DFT results

We ran r²SCAN on Ti6GaP2 [P-62m, no. 189] and found that its reflectance (450 nm) is 49 %, its reflectance (550 nm) is 48 %, its reflectance (633 nm) is 62 % and its reflectance (650 nm) is 62 %.
When In5Bi [R32, no. 155] is calculated with r²SCAN, the reflectance (450 nm) is 87 %, the reflectance (550 nm) is 86 %, the reflectance (633 nm) is 86 % and the reflectance (650 nm) is 86 %.
When La3SbSe2 [Immm, no. 71] is calculated with r2SCAN+rVV10, the reflectance (450 nm) is 25 %, the reflectance (550 nm) is 25 %, the reflectance (633 nm) is 21 % and the reflectance (650 nm) is 19 %.
When Ca7Al10 [R-3m, no. 166] is calculated with r²SCAN, the reflectance (450 nm) is 54 %, the reflectance (550 nm) is 56 %, the reflectance (633 nm) is 56 % and the reflectance (650 nm) is 57 %.
When Ni7Cu [Fm-3m, no. 225] is calculated with r²SCAN, the reflectance (450 nm) is 67 %, the reflectance (550 nm) is 66 %, the reflectance (633 nm) is 68 % and the reflectance (650 nm) is 68 %.
We ran r²SCAN on ordered Hf0.5Ti0.5P [P-3m1, no. 164] and found that its reflectance (450 nm) is 44 %, its reflectance (550 nm) is 47 %, its reflectance (633 nm) is 54 % and its reflectance (650 nm) is 55 %.
We ran r²SCAN on Zr6NiTe2 [P-62m, no. 189] and found that its reflectance (450 nm) is 47 %, its reflectance (550 nm) is 54 %, its reflectance (633 nm) is 53 % and its reflectance (650 nm) is 53 %.
When Ca6AgIn [I4/mmm, no. 139] is calculated with r²SCAN, the reflectance (450 nm) is 43 %, the reflectance (550 nm) is 68 %, the reflectance (633 nm) is 77 % and the reflectance (650 nm) is 78 %.
We ran r²SCAN on Ag2Au3 [C2/m, no. 12] and found that its reflectance (450 nm) is 40 %, its reflectance (550 nm) is 84 %, its reflectance (633 nm) is 93 % and its reflectance (650 nm) is 93 %.
When NiCu6Au5 [Cmmm] is calculated with r²SCAN, the reflectance (450 nm) is 55 %, the reflectance (550 nm) is 64 %, the reflectance (633 nm) is 71 % and the reflectance (650 nm) is 71 %.
We ran r2SCAN+rVV10 on AgBi2SbTe4 [P2/m, no. 10] and found that its reflectance (450 nm) is 77 %, its reflectance (550 nm) is 74 %, its reflectance (633 nm) is 72 % and its reflectance (650 nm) is 71 %.
When AcOsSi2 [P21/m] is calculated with r²SCAN, the reflectance (450 nm) is 43 %, the reflectance (550 nm) is 44 %, the reflectance (633 nm) is 45 % and the reflectance (650 nm) is 45 %.
We ran r²SCAN on Mg2Rh5SiP2 [P4/mbm, no. 127] and found that its reflectance (450 nm) is 47 %, its reflectance (550 nm) is 50 %, its reflectance (633 nm) is 50 % and its reflectance (650 nm) is 51 %.
We ran r²SCAN on LaMgSi3 [Cmcm] and found that its reflectance (450 nm) is 46 %, its reflectance (550 nm) is 49 %, its reflectance (633 nm) is 55 % and its reflectance (650 nm) is 57 %.
When Ca2PtBi [P4/mmm, no. 123] is calculated with r2SCAN+rVV10, the reflectance (450 nm) is 54 %, the reflectance (550 nm) is 73 %, the reflectance (633 nm) is 76 % and the reflectance (650 nm) is 76 %.
We ran r²SCAN on Ti2Ni2Ir2ZnAl [P-4m2, no. 115] and found that its reflectance (450 nm) is 52 %, its reflectance (550 nm) is 53 %, its reflectance (633 nm) is 53 % and its reflectance (650 nm) is 54 %.
We ran r²SCAN on Zn2Ga5Al2 [P-1, no. 2] and found that its reflectance (450 nm) is 85 %, its reflectance (550 nm) is 85 %, its reflectance (633 nm) is 83 % and its reflectance (650 nm) is 83 %.
When MoSi [Pnma, no. 62] is calculated with r²SCAN, the reflectance (450 nm) is 45 %, the reflectance (550 nm) is 49 %, the reflectance (633 nm) is 54 % and the reflectance (650 nm) is 55 %.
When LiLaMg11 [C2/m, no. 12] is calculated with r²SCAN, the reflectance (450 nm) is 73 %, the reflectance (550 nm) is 72 %, the reflectance (633 nm) is 78 % and the reflectance (650 nm) is 78 %.
We ran r²SCAN on V3Rh2 [I4/mmm, no. 139] and found that its reflectance (450 nm) is 62 %, its reflectance (550 nm) is 64 %, its reflectance (633 nm) is 67 % and its reflectance (650 nm) is 67 %.
When Ba2Pt6GaB [R-3m] is calculated with r²SCAN, the reflectance (450 nm) is 50 %, the reflectance (550 nm) is 52 %, the reflectance (633 nm) is 54 % and the reflectance (650 nm) is 55 %.
When Mg3Au2In3 [P-62m, no. 189] is calculated with r²SCAN, the reflectance (450 nm) is 83 %, the reflectance (550 nm) is 83 %, the reflectance (633 nm) is 85 % and the reflectance (650 nm) is 85 %.
We ran r²SCAN on NiRh4CuIn2 [P4/mmm] and found that its reflectance (450 nm) is 58 %, its reflectance (550 nm) is 58 %, its reflectance (633 nm) is 60 % and its reflectance (650 nm) is 60 %.
When CaAgBi [P63/mmc, no. 194] is calculated with r2SCAN+rVV10, the reflectance (450 nm) is 60 %, the reflectance (550 nm) is 59 %, the reflectance (633 nm) is 54 % and the reflectance (650 nm) is 52 %.